DFT results

* tetragonal CoMn2Si [No. 139]: r2SCAN volume 11 Å³ per atom
* monoclinic Sr4AsPCl2 [No. 10]: r²SCAN+rVV10 volume 30 Å³ per atom
* tetragonal PdRb2Se16 [No. 117]: r²SCAN+rVV10 volume 29 Å³ per atom
* monoclinic CaSb3O13P3 [No. 11]: r2SCAN volume 15 Å³ per atom
* tetragonal CoFeZr2 [No. 123]: r2SCAN volume 16 Å³ per atom
* orthorhombic Ga2CuPd2La [No. 65]: r2SCAN volume 18 Å³ per atom
* monoclinic Sn3Hf2Sc4C3 [No. 15]: r2SCAN volume 18 Å³ per atom
* Li2Ni(PO4)2 [Cm]: r²SCAN+U volume 10 Å³ per atom